DFT results

With PBEsol, we obtain for ordered Cd0.5Hg0.5Se in P3m1 (-1.5% (11-20) biaxial strain) a lattice parameter a of 4.301 Å, a cell parameter along the c axis of 6.956 Å, a density of 6.907 g/cm³, a mean nearest-neighbour distance of 2.633 Å, a minimum first-shell distance around Se of 2.626 Å and a longest center-to-vertex distance in the Se coordination polyhedron of 2.652 Å.
With PBE+U, we obtain for MgGdSn in Pnma a lattice parameter a of 7.623 Å, a lattice parameter b of 4.558 Å and a cell parameter along the c axis of 9.018 Å.
Calculations on Fe3Ni2 in Fmmm (+1% (001) biaxial strain) with PBEsol yield a lattice parameter a of 3.074 Å, a lattice parameter b of 3.795 Å, a cell parameter along the c axis of 18.73 Å, a density of 8.659 g/cm³, a mean nearest-neighbour distance of 2.402 Å and a minimum first-shell distance around Fe of 2.395 Å.
Calculations on a sheet of HfSnS4 (+3% uniaxial strain along a shortest lattice vector) with PBEsol yield a lattice parameter a of 3.721 Å, a lattice parameter b of 6.294 Å, a mean nearest-neighbour distance of 2.561 Å, a thickness between the outermost atoms of 2.896 Å, a minimum first-shell distance around S of 2.554 Å and a longest center-to-vertex distance in the S coordination polyhedron of 2.594 Å.
In the lab, unstrained Hf0.5Ti0.5O2 (Pbcn) shows a density of 7.21 g/cm³. With PBE, we obtain for ordered Hf0.5Ti0.5O2 in P2/c (uniaxially strained by +0.5% along [001]) a lattice parameter a of 4.761 Å, a lattice parameter b of 5.614 Å, a cell parameter along the c axis of 5.106 Å, a density of 7.071 g/cm³, a mean nearest-neighbour distance of 1.946 Å and a minimum first-shell distance around Ti of 1.901 Å.
With PBE, we obtain for LiBaBi in P-62m a lattice parameter a of 8.388 Å, a cell parameter along the c axis of 5.077 Å, a density of 5.688 g/cm³, a mean nearest-neighbour distance of 3.340 Å, a minimum first-shell distance around Bi of 3.223 Å and a longest center-to-vertex distance in the Bi coordination polyhedron of 3.569 Å.
Experiment gives unstrained Nb2O5 (monoclinic) a density of 4.6 g/cm³. With PBE, we obtain for Nb2O5 in Pmmn (+1.2% (001) biaxial strain) a lattice parameter a of 3.886 Å, a lattice parameter b of 13.16 Å, a cell parameter along the c axis of 3.982 Å, a density of 4.334 g/cm³, a mean nearest-neighbour distance of 1.876 Å and a minimum first-shell distance around O of 1.791 Å.
With PBE, we obtain for Hf5CN4 in C2/m (-1.5% uniaxial strain along [010]) a lattice parameter a of 10.75 Å, a lattice parameter b of 3.175 Å, a cell parameter along the c axis of 7.935 Å, a density of 13.56 g/cm³, a mean nearest-neighbour distance of 2.252 Å and a minimum first-shell distance around Hf of 2.247 Å.
Calculations on Hf3Nb2Mo3N8 in Pm (uniaxially strained by -1.5% along [100]) with PBEsol yield a lattice parameter a of 4.979 Å, a lattice parameter b of 2.959 Å, a cell parameter along the c axis of 11.51 Å, a density of 10.97 g/cm³, a mean nearest-neighbour distance of 2.193 Å and a minimum first-shell distance around Hf of 2.208 Å.
Calculations on SnPtS2Se2 in Pm (at 2 GPa) with PBE+D3(BJ) yield a lattice parameter a of 5.123 Å, a lattice parameter b of 3.716 Å, a cell parameter along the c axis of 6.390 Å, a density of 7.314 g/cm³, a mean nearest-neighbour distance of 2.476 Å and a minimum first-shell distance around S of 2.428 Å.
Measurements on FePd (L1_0, P4/mmm) find a = 2.73, c = 3.73 Å (small primitive tetragonal cell). Calculations on L10 FePd (treated as non-magnetic) with PBEsol yield a lattice parameter a of 2.609 Å, a cell parameter along the c axis of 3.641 Å, a density of 10.87 g/cm³ and a mean nearest-neighbour distance of 2.592 Å.
Calculations on TaW in Cmmm with PBE yield a lattice parameter a of 3.241 Å, a lattice parameter b of 4.623 Å, a cell parameter along the c axis of 4.553 Å, a density of 17.76 g/cm³ and a mean nearest-neighbour distance of 2.794 Å.
With PBE, we obtain for Mo4Ag in Fmmm a lattice parameter a of 3.175 Å, a lattice parameter b of 4.425 Å, a cell parameter along the c axis of 23.01 Å, a density of 10.10 g/cm³, a mean nearest-neighbour distance of 2.718 Å and a minimum first-shell distance around Mo of 2.716 Å.
Calculations on SiCO4 in Cmmm with PBE+D3(BJ) yield a lattice parameter a of 6.061 Å, a lattice parameter b of 6.364 Å, a cell parameter along the c axis of 2.405 Å, a density of 3.726 g/cm³, a mean nearest-neighbour distance of 1.621 Å and a minimum first-shell distance around Si of 1.668 Å.
Calculations on TbFe5Al7 in Imm2 with PBE yield a lattice parameter a of 5.014 Å, a lattice parameter b of 8.664 Å and a cell parameter along the c axis of 8.656 Å.
With PBE+D3(BJ), we obtain for ordered Hf0.2Ti0.8Se2 in P-3m1 (at 4.5 gigapascals) a lattice parameter a of 3.454 Å, a cell parameter along the c axis of 28.33 Å, a density of 6.580 g/cm³, a mean nearest-neighbour distance of 2.540 Å, a minimum first-shell distance around Hf of 2.614 Å and a longest center-to-vertex distance in the Hf coordination polyhedron of 2.614 Å.